Calculated properties

Q: What does r²SCAN on HSE06 geometries give for S on As's site next to a vacancy of Ga in zinc-blende GaAs (F-43m) (charge -1, spin 1/2, about Cs symmetry, nucleus: As with 3 Ga at 2.43 to 2.47 Å, with the most spin, mean of 2 alike) (remark: the isotropic part lacks core polarization; in a test radical the isotropic part was over 25% off the all-electron value)?
A: The Fermi contact hyperfine constant of ⁷⁵As is 362 MHz and the ⁷⁵As anisotropic HFCC (A∥ − A_iso)/2 is 80.7 MHz.